Computed values

Crystal & Symmetry & Case & Method & Remark & Result \\
\hline
1T-HfS₂ & P-3m1 & carriers: electrons & PBEsol, with HSE06's band energies & not converged & electron mobility from full matrix elements, along the best axis 51 cm²/(V s); electron mobility in the basal plane 51 cm²/(V s) \\
Al1 Te1 & P-3m1 & carriers: electrons & PBEsol, with HSE06's band energies & - & electron mobility from full matrix elements, along the best axis 110 cm²/(V s); electron mobility in the basal plane, where the crystal is tetragonal, trigonal or hexagonal 60 cm²/(V s); electron mobility along c, where the crystal is tetragonal, trigonal or hexagonal 110 cm²/(V s); weighted electron mobility, the mobility times the density-of-states mass to the power 3/2 100 cm²/(V s); momentum relaxation time of electrons 18 fs; size of the Seebeck coefficient with 10¹⁸ electrons per cm³, by that model 460 μV/K \\
Ca1 Ga2 O4 & P2₁/m & carriers: electrons & PBEsol, with HSE06's band energies & - & electron mobility from full matrix elements, along the best axis 180 cm²/(V s); weighted electron mobility, the mobility times the density-of-states mass to the power 3/2 37 cm²/(V s); momentum relaxation time of electrons 36 fs; size of the Seebeck coefficient with 10¹⁸ electrons per cm³, by that model 310 μV/K; acoustic phonons' share of the electrons' resistance, to the nearest 5% 0.00 %; electrons' density-of-states mass on HSE06's bands 0.36 mₑ \\
Cu2 Se4 Si1 Zn1 & I-42m & carriers: electrons & PBEsol, with HSE06's band energies & - & electron mobility from full matrix elements, along the best axis 1500 cm²/(V s); electron mobility in the basal plane, where the crystal is tetragonal, trigonal or hexagonal 1300 cm²/(V s); electron mobility along c 1500 cm²/(V s); weighted electron mobility, the mobility times the density-of-states mass to the power 3/2 80 cm²/(V s); momentum relaxation time of electrons 130 fs; size of the Seebeck coefficient with 10¹⁸ electrons per cm³, by that model 220 μV/K \\
In3GaO6 & R3 & carriers: electrons & PBEsol, with HSE06's band energies & - & electron mobility from full matrix elements, along the best axis 480 cm²/(V s); electron mobility in the basal plane, where the crystal is tetragonal, trigonal or hexagonal 480 cm²/(V s); electron mobility along c, where the crystal is tetragonal, trigonal or hexagonal 400 cm²/(V s); weighted electron mobility, the mobility times the density-of-states mass to the power 3/2 45 cm²/(V s); momentum relaxation time of electrons 57 fs; size of the Seebeck coefficient with 10¹⁸ electrons per cm³, by that model 250 μV/K \\
1T-GeS₂ & P-3m1 & carriers: electrons & PBEsol, with HSE06's band energies & - & electron mobility from full matrix elements, along the best axis 150 cm²/(V s); electron mobility in the basal plane 150 cm²/(V s); electron mobility along c, where the crystal is tetragonal, trigonal or hexagonal 75 cm²/(V s); weighted electron mobility, the mobility times the density-of-states mass to the power 3/2 210 cm²/(V s); momentum relaxation time of electrons 26 fs; size of the Seebeck coefficient with 10¹⁸ electrons per cm³, by that model 480 μV/K \\
Cd2 Cs1 Mg1 Pr1 S5 & P3m1 & carriers: electrons & PBEsol, with HSE06's band energies & - & electron mobility from full matrix elements, along the best axis 140 cm²/(V s); electron mobility in the basal plane, where the crystal is tetragonal, trigonal or hexagonal 140 cm²/(V s); electron mobility along c, where the crystal is tetragonal, trigonal or hexagonal 92 cm²/(V s); weighted electron mobility, the mobility times the density-of-states mass to the power 3/2 18 cm²/(V s); momentum relaxation time of electrons 20 fs; size of the Seebeck coefficient with 10¹⁸ electrons per cm³, by that model 290 μV/K \\
Bi1 Ga1 Mg2 O6 & R3 & carriers: electrons & PBEsol, with HSE06's band energies & - & electron mobility from full matrix elements, along the best axis 190 cm²/(V s); electron mobility in the basal plane, where the crystal is tetragonal, trigonal or hexagonal 190 cm²/(V s); electron mobility along c, where the crystal is tetragonal, trigonal or hexagonal 160 cm²/(V s); weighted electron mobility, the mobility times the density-of-states mass to the power 3/2 44 cm²/(V s); momentum relaxation time of electrons 42 fs; size of the Seebeck coefficient with 10¹⁸ electrons per cm³, by that model 320 μV/K \\
Ag1 Ga1 Se4 Zn2 & I-42m & carriers: electrons & PBEsol, with HSE06's band energies & - & electron mobility from full matrix elements, along the best axis 1100 cm²/(V s); electron mobility in the basal plane, where the crystal is tetragonal, trigonal or hexagonal 1100 cm²/(V s); electron mobility along c, where the crystal is tetragonal, trigonal or hexagonal 1000 cm²/(V s); weighted electron mobility, the mobility times the density-of-states mass to the power 3/2 47 cm²/(V s); momentum relaxation time of electrons 80 fs; size of the Seebeck coefficient with 10¹⁸ electrons per cm³, by that model 210 μV/K \\
Ho1 Li1 Se2 & R-3m & carriers: electrons & PBEsol, with HSE06's band energies & - & electron mobility from full matrix elements, along the best axis 83 cm²/(V s); electron mobility in the basal plane, where the crystal is tetragonal, trigonal or hexagonal 83 cm²/(V s); electron mobility along c 66 cm²/(V s); weighted electron mobility, the mobility times the density-of-states mass to the power 3/2 84 cm²/(V s); momentum relaxation time of electrons 18 fs; size of the Seebeck coefficient with 10¹⁸ electrons per cm³, by that model 460 μV/K \\
orthorhombic CaGeO₃ perovskite & - & carriers: electrons & PBEsol, with HSE06's band energies & - & electron mobility from full matrix elements, along the best axis 160 cm²/(V s); weighted electron mobility, the mobility times the density-of-states mass to the power 3/2 44 cm²/(V s); momentum relaxation time of electrons 37 fs; size of the Seebeck coefficient with 10¹⁸ electrons per cm³, by that model 340 μV/K; acoustic phonons' share of the electrons' resistance, to the nearest 5% 5 %; electrons' density-of-states mass on HSE06's bands 0.45 mₑ \\